Simulation summary

transition-state theory on optB88-vdW//r2SCAN+rVV10 gives the reaction O-H* + Ru(cymene)(chd) → O-Ru(chd)(cymene·H)* (Ru(cymene)(chd) = (1,3-cyclohexadiene)(p-cymene)ruthenium) on a-SiO2 with an OH site density of 4.1 sites/nm² (1.45 nm² supercell, gas pressure 10 Pa) (remark: r2SCAN+rVV10 missed its lab check on sticking probabilities; a lower path may exist; one patch of a glass that a learned potential made; the adsorbed and transition states count from slightly different forms of the surface; the product can fall back, so it assumes a further step that takes 1 s; the reference surface relaxed to a lower form; the slab has a lower form; with estimated vibrations) a log10 of the site-normalized net reaction rate in s⁻¹ at 150 °C, with competing channels neglected of -5.0, a log10 of the site-normalized net reaction rate in s⁻¹ at 250 °C, with competing channels neglected of -5.4, a log10 of the site-normalized net reaction rate in s⁻¹ at 350 °C, with competing channels neglected of -7.1 and a log10 of the site-normalized net reaction rate in s⁻¹ at 450 °C, with competing channels neglected of -8.4.

transition-state theory on r2SCAN+rVV10 gives the reaction MoO2Cl2 → MoO2Cl* + Cl* at a full inhibitor layer of butanethiol (bound by BuSH → C4H9S* + H*; 5.1 per nm²), less one molecule per cell, on clean C54-TiSi2(001) surface (1.57 nm² supercell, gas pressure 10 Pa) (remark: not checked against measurements; from a constrained structure, not a true saddle; other bonds change too; the product can fall back, so it assumes a further step that takes 1 s; the slab has a lower form; with estimated vibrations) a log10 of the site-normalized net reaction rate in s⁻¹ at 250 °C, with competing channels neglected of 2.9, a log10 of the site-normalized net reaction rate in s⁻¹ at 400 °C, with competing channels neglected of 2.3 and a log10 of the site-normalized net reaction rate in s⁻¹ at 550 °C, with competing channels neglected of 0.6.

transition-state theory on rev-vdW-DF2//r2SCAN+rVV10 gives the reaction [C4H9S]* + Mo(cht)(CO)3 → [C4H9S]Mo(cht)(CO)2* + CO (Mo(cht)(CO)3 = tricarbonyl(cycloheptatriene)molybdenum) at a full inhibitor layer of butanethiol (bound by BuSH → C4H9S* + ½ H2; 5.9 per nm²) on clean Mo(110) surface (1.54 nm² supercell, gas pressure 10 Pa) (remark: not checked against measurements; a higher saddle may lie on the way; a spectator ligand has slipped on or left its metal; from a constrained structure, not a true saddle; the products lie above the transition state; the separated products may be too high; with estimated vibrations) a log10 of the site-normalized net reaction rate in s⁻¹ at 150 °C, with competing channels neglected of -31.5, a log10 of the site-normalized net reaction rate in s⁻¹ at 250 °C, with competing channels neglected of -25.5 and a log10 of the site-normalized net reaction rate in s⁻¹ at 350 °C, with competing channels neglected of -21.9.

transition-state theory on r2SCAN+rVV10 gives the reaction O-H* + HfCp(NMe2)3 → O-Hf(C5H5)(NMe2)2* + HNMe2 (HfCp(NMe2)3 = (cyclopentadienyl)tris(dimethylamido)hafnium) at a full inhibitor layer of 2,2,6,6-tetramethyl-3,5-heptanedione (enol) (bound by Hthd + OH* → C11H19O2* + H2O; 1.7 per nm²) on amorphous HfO2 with 6.7 OH per nm² (1.19 nm² cell, gas at 10 Pa) (remark: not checked against measurements; from a constrained structure, not a true saddle; one patch of a glass that a learned potential made; the final products' energy is unknown; with estimated vibrations) a log10 of the site-normalized net reaction rate in s⁻¹ at 150 °C, with competing channels neglected of -50.7, a log10 of the site-normalized net reaction rate in s⁻¹ at 250 °C, with competing channels neglected of -42.4 and a log10 of the site-normalized net reaction rate in s⁻¹ at 350 °C, with competing channels neglected of -36.8.

transition-state theory on rev-vdW-DF2//r2SCAN+rVV10 gives the reaction SiMe3(NEt2) → SiMe3* + NEt2* (SiMe3(NEt2) = (diethylamino)trimethylsilane) on clean W(110) surface (1.13 nm² supercell, gas pressure 10 Pa) (remark: this method missed its lab check on sticking probabilities; with estimated vibrations) a log10 of the site-normalized net reaction rate in s⁻¹ at 150 °C, with competing channels neglected of -1.3, a log10 of the site-normalized net reaction rate in s⁻¹ at 250 °C, with competing channels neglected of -1.9, a log10 of the site-normalized net reaction rate in s⁻¹ at 350 °C, with competing channels neglected of -2.3 and a log10 of the site-normalized net reaction rate in s⁻¹ at 450 °C, with competing channels neglected of -2.5.

transition-state theory on optB88-vdW//r2SCAN+rVV10 gives the reaction NH2* + HCOOH → O2CH* + NH3 on amorphous Si3N4 with 4.3 NH2 and 4.3 NH per nm² (1.16 nm² cell, gas at 10 Pa) (remark: r2SCAN+rVV10 missed its lab check on sticking probabilities; its edge-sharing tetrahedra may be unusually reactive; one patch of a glass that a learned potential made; the slab has a lower form) a log10 of the site-normalized net reaction rate in s⁻¹ at 150 °C, with competing channels neglected of 1.1, a log10 of the site-normalized net reaction rate in s⁻¹ at 250 °C, with competing channels neglected of 1.0, a log10 of the site-normalized net reaction rate in s⁻¹ at 350 °C, with competing channels neglected of 0.9 and a log10 of the site-normalized net reaction rate in s⁻¹ at 450 °C, with competing channels neglected of 0.8.

transition-state theory on optB88-vdW//r2SCAN+rVV10 gives the reaction HfCl4 → HfCl3* + Cl* at a full inhibitor layer of pyrrole (bound by pyrrole → C4H4N* + ½ H2; 4.0 per nm²) on clean Cu(111) surface (1.48 nm² supercell, gas pressure 10 Pa) (remark: not checked against measurements; an unconfirmed saddle; the inhibitors move aside, over an unknown barrier; the product can fall back, so it assumes a further step that takes 1 s; with estimated vibrations) a log10 of the site-normalized net reaction rate in s⁻¹ at 150 °C, with competing channels neglected of -2.0, a log10 of the site-normalized net reaction rate in s⁻¹ at 250 °C, with competing channels neglected of -3.7 and a log10 of the site-normalized net reaction rate in s⁻¹ at 350 °C, with competing channels neglected of -5.1.

transition-state theory on rev-vdW-DF2//r2SCAN+rVV10 gives the reaction [C5H14NSi]* + Ru(EtCp)2 → EtCp* + [C5H14NSi]Ru(EtCp)* (Ru(EtCp)2 = bis(ethylcyclopentadienyl)ruthenium) at a full inhibitor layer of (dimethylamino)trimethylsilane (bound by SiMe3(NMe2) → SiC5H14N* + ½ H2; 2.0 per nm²), less one molecule per cell, on clean Co(0001) surface (1.47 nm² supercell, gas pressure 10 Pa) (remark: not checked against measurements; from a constrained structure, not a true saddle; the final products' energy is unknown; with estimated vibrations) a log10 of the site-normalized net reaction rate in s⁻¹ at 150 °C, with competing channels neglected of -35.3, a log10 of the site-normalized net reaction rate in s⁻¹ at 250 °C, with competing channels neglected of -28.8 and a log10 of the site-normalized net reaction rate in s⁻¹ at 350 °C, with competing channels neglected of -24.4.

transition-state theory on optB88-vdW//r2SCAN+rVV10 gives the reaction HfCp(NMe2)3 → Hf(C5H5)(NMe2)2* + NMe2* (HfCp(NMe2)3 = (cyclopentadienyl)tris(dimethylamido)hafnium) at a full inhibitor layer of ethanethiol (bound by EtSH → C2H5S* + ½ H2; 6.3 per nm²) on bare Ru(0001) (1.57 nm² cell, gas at 10 Pa) (remark: not checked against measurements; from a constrained structure, not a true saddle; the final products' energy is unknown; with estimated vibrations) a log10 of the site-normalized net reaction rate in s⁻¹ at 150 °C, with competing channels neglected of -66.5, a log10 of the site-normalized net reaction rate in s⁻¹ at 250 °C, with competing channels neglected of -55.1 and a log10 of the site-normalized net reaction rate in s⁻¹ at 350 °C, with competing channels neglected of -47.4.

transition-state theory on r2SCAN+rVV10 gives the reaction O-H* + MoOF4 → O-MoOF3* + HF at a full inhibitor layer of aniline (bound by aniline + OH* → C6H6N* + H2O; 4.5 per nm²), less one molecule per cell, on a-Al2O3 with an OH site density of 7.2 sites/nm² (1.11 nm² supercell, gas pressure 10 Pa) (remark: not checked against measurements; a higher saddle may lie on the way; one patch of a glass that a learned potential made; other bonds change too; the slab has a lower form; with estimated vibrations) a log10 of the site-normalized net reaction rate in s⁻¹ at 250 °C, with competing channels neglected of -3.3, a log10 of the site-normalized net reaction rate in s⁻¹ at 400 °C, with competing channels neglected of -2.8 and a log10 of the site-normalized net reaction rate in s⁻¹ at 550 °C, with competing channels neglected of -2.4.

transition-state theory on HSE06-D3(BJ)//r2SCAN+rVV10 predicts that the reaction O-H* + Ru(EtCp)(NC4H4) → O-Ru(EtCp)* + pyrrole (Ru(EtCp)(NC4H4) = (ethylcyclopentadienyl)(pyrrolyl)ruthenium) on amorphous Ta2O5 with 4.7 OH per nm² (1.27 nm² cell, gas at 10 Pa) (remark: r2SCAN+rVV10 missed its lab check on sticking probabilities; a lower path may exist; one patch of a glass that a learned potential made; the slab has a lower form) has a log10 of the site-normalized net reaction rate in s⁻¹ at 150 °C, with competing channels neglected of -6.5, a log10 of the site-normalized net reaction rate in s⁻¹ at 250 °C, with competing channels neglected of -1.9, a log10 of the site-normalized net reaction rate in s⁻¹ at 350 °C, with competing channels neglected of 1.0 and a log10 of the site-normalized net reaction rate in s⁻¹ at 450 °C, with competing channels neglected of 2.4.

transition-state theory on r2SCAN+rVV10 gives the reaction TiCl4 → TiCl3* + Cl* at a full inhibitor layer of acetylacetone (enol) (bound by Hacac → C5H7O2* + ½ H2; 3.4 per nm²), less one molecule per cell, on clean TiN (100) facet (1.78 nm² supercell, gas pressure 10 Pa) (remark: not checked against measurements; from a constrained structure, not a true saddle; the adsorbed precursor is ionized, so this holds only at about one per cell; the rate leaves out the wait in a deeper state, so may be far too fast; the top may be a constrained point on the way into the layer; with estimated vibrations) a log10 of the site-normalized net reaction rate in s⁻¹ at 150 °C, with competing channels neglected of 4.3, a log10 of the site-normalized net reaction rate in s⁻¹ at 250 °C, with competing channels neglected of 4.2 and a log10 of the site-normalized net reaction rate in s⁻¹ at 350 °C, with competing channels neglected of 4.2.

transition-state theory on rev-vdW-DF2//r2SCAN+rVV10 gives the reaction N-H* + Hf(MeCp)2Me(OMe) → N-Hf(MeCp)2Me* + MeOH (with that N pulled off the surface, so that the unit has no bond to the surface; Hf(MeCp)2Me(OMe) = methoxo(methyl)bis(methylcyclopentadienyl)hafnium) on AlN(0001), with NH2 on three in four of the top Al atoms and NH3 on the rest (1.00 nm² cell, gas at 10 Pa) (remark: this method missed its lab check on sticking probabilities; a higher saddle may lie on the way; a product has no bond to the surface, and might desorb; the polar slab has an unscreened field; with estimated vibrations) a log10 of the site-normalized net reaction rate in s⁻¹ at 150 °C, with competing channels neglected of -21.0, a log10 of the site-normalized net reaction rate in s⁻¹ at 250 °C, with competing channels neglected of -17.3, a log10 of the site-normalized net reaction rate in s⁻¹ at 350 °C, with competing channels neglected of -14.8 and a log10 of the site-normalized net reaction rate in s⁻¹ at 450 °C, with competing channels neglected of -13.0.

transition-state theory on rev-vdW-DF2//r2SCAN+rVV10 gives the reaction Ge-H* + aniline → Ge-NHPh* + H2 on Si0.5Ge0.5(100), with OH on each dimer's Si and H on its Ge, on alternate sides of the row (1.22 nm² supercell, gas pressure 10 Pa) (remark: this method missed its lab check on sticking probabilities; one random arrangement of the alloy; with estimated vibrations) a log10 of the site-normalized net reaction rate in s⁻¹ at 150 °C, with competing channels neglected of -12.8, a log10 of the site-normalized net reaction rate in s⁻¹ at 250 °C, with competing channels neglected of -10.6, a log10 of the site-normalized net reaction rate in s⁻¹ at 350 °C, with competing channels neglected of -9.1 and a log10 of the site-normalized net reaction rate in s⁻¹ at 450 °C, with competing channels neglected of -8.1.

transition-state theory on ωB97M-V//r2SCAN+rVV10 predicts that the reaction O-H* + HfCl4 → O-HfCl3* + HCl on a-MoO3 surface (4.1 OH nm⁻²) representing the native oxide of molybdenum (1.46 nm² supercell, gas pressure 10 Pa) (remark: r2SCAN+rVV10 missed its lab check on sticking probabilities; one patch of a glass that a learned potential made) has a log10 of the site-normalized net reaction rate in s⁻¹ at 150 °C, with competing channels neglected of 4.0, a log10 of the site-normalized net reaction rate in s⁻¹ at 250 °C, with competing channels neglected of 3.5, a log10 of the site-normalized net reaction rate in s⁻¹ at 350 °C, with competing channels neglected of 2.9 and a log10 of the site-normalized net reaction rate in s⁻¹ at 450 °C, with competing channels neglected of 2.5.